| formula | space group | system | method | remark | result |
|---|---|---|---|---|---|
| manganese tin germanide (MnSnGe) | P4/nmm, #129 | - | PBE | not the ground state | density of states within about 0.2 eV of the Fermi level 0.727 states/eV per atom; spin polarisation near the Fermi level -35.57 %; largest spin moment on one atom 2.790 μB |
| Pt-Zn-Al compound PtZnAl₄ | - | slab cut parallel to the (100) plane, approximately 9 Å thick, with Tl on the outermost Al sites | PBE | - | density of states within about 0.2 eV of the Fermi level 0.449 states/eV per atom |
| Ag-In compound Ag₂In | R3m, #160 | (112̄0) surface, 6.1-Å-thick slab | PBE | doubtful | density of states within about 0.2 eV of the Fermi level 0.422 states/eV per atom |
| niobium selenide (NbSe₂) | P6₃/mmc, #194 | nanosheet, 1 ML | PBE+D3(BJ) | - | density of states within about 0.2 eV of the Fermi level 0.887 states/eV per atom |
| W-Co-Al compound WCoAl | P3₁12, #151 | - | PBE | - | density of states within about 0.2 eV of the Fermi level 0.696 states/eV per atom |
| IrCoGeSi | P21 | (001) surface, 9.6 Å film | r2SCAN | - | density of states within about 0.2 eV of the Fermi level 0.712 states/eV per atom |
| Au | - | (111) surface, 11.8-Å-thick slab | PBE | - | density of states within about 0.2 eV of the Fermi level 0.304 states/eV per atom |
| ordered Mg₀.₇₅Cd₀.₂₅ | - | slab cut parallel to the (111) plane, film thickness ~8 Å | PBE+D3 | doubtful | density of states within about 0.2 eV of the Fermi level 0.534 states/eV per atom |
| Cu-Zn compound Cu₄Zn | I4/m, #87 | (110) surface, 12.3-Å-thick slab | RPBE | - | density of states within about 0.2 eV of the Fermi level 0.316 states/eV per atom |
| hexagonal FeTe | P6₃/mmc, #194 | (101̄0) surface, 7.1-Å-thick slab | PBE | - | density of states within about 0.2 eV of the Fermi level 1.295 states/eV per atom; spin polarisation near the Fermi level -36.41 %; largest spin moment on one atom 2.209 μB |
| HgSnSe3 | P3m1 | sheet, 3 layers | LDA | - | density of states within about 0.2 eV of the Fermi level 0.478 states/eV per atom |
| Zn2C | P42/mnm | - | r2SCAN+D4 | - | density of states within about 0.2 eV of the Fermi level 0.082 states/eV per atom |